Simulation summary

Cr2MnS4 (space group No. 227), neutral antisite chromium on the manganese sublattice (Cr_Mn), calculated in a cell of 28 atoms | PBEsol | calculated energy gap between occupied and unoccupied states 0.000 eV
Bi3SbTe6 (space group Cm) | PBE+D3(BJ) | calculated energy gap between occupied and unoccupied states 0.160 eV
ordered W0.5Mo0.5STe (space group No. 187), neutral tellurium monovacancy (V_Te), calculated in a cell of 24 atoms | HSEsol | calculated energy gap between occupied and unoccupied states 0.087 eV
Au2P3 (space group No. 12), silver replacing gold (Ag_Au) (2-fold site), 1 of 12 replaced | r2SCAN | calculated energy gap between occupied and unoccupied states 0.000 eV